{"compound": "amorphous gallium zinc oxide with an atomic Ga:Zn ratio of 1:1", "system": "Zn atom (neighbours O at 1.91, 1.94 and 2.03 Å; H at 1.64 Å; nearest metal Zn at 2.99 Å; 1.64 Å from the defect) at an O vacancy holding one H (charge -1; as H on metal; the missing O was bonded to 2 Ga and 2 Zn; nearest metals Ga at 1.3 Å, Zn at 1.8 Å, Zn at 2.1 Å, Zn at 3.2 Å and Zn at 3.4 Å)", "method": "HSE06 on r2SCAN geometries", "remark": "such values missed their lab check; a learned potential made the glass; metals trap two of the electrons, and in HSE06 such forms are almost never as stable as charge +1", "quadrupole coupling C_Q of ⁶⁷Zn [MHz]": 16.9, "field-gradient asymmetry η": 0.83}
{"compound": "cyclo[C(C)CCHCHCH]* ⟶ CHCHCHC(C)C* on NiSi(111) with mixed Ni/Si termination", "method": "rev-vdW-DF2", "remark": "not checked against measurements; the surface itself rearranges", "reaction energy (each species adsorbed separately) [eV]": 1.12}
{"compound": "amorphous InGaZnO4 of low density (4.75 g/cm³)", "system": "Ga atom (neighbours O at 1.76, 1.77 and 1.80 Å; nearest metal Ga at 3.07 Å; 2.54 Å from the defect) at an O vacancy (charge +2; the missing O was bonded to 1 In, 1 Ga and 1 Zn; nearest metals Zn at 1.9 Å, In at 2.2 Å, Ga at 2.5 Å, Ga at 3.2 Å and Ga at 3.3 Å)", "method": "r2SCAN ΔSCF", "remark": "not checked against measurements; a learned potential made the glass; without the cell's charged background, about 0.2 eV higher per unit of positive charge", "core-level Ga 2p binding-energy shift (relative to its element's mean in the defect-free film) [eV]": 0.97}
{"compound": "P in place of one Ru atom 4.6 Å below the Ru(10-10) surface", "method": "BEEF-vdW on rescaled rev-vdW-DF2 geometries", "remark": "the same calculation in rev-vdW-DF2 missed its lab check on pure metals", "substitution energy (P taken from gaseous PH3 minus 3/2 H2, Ru returned to solid Ru) [eV]": 0.40}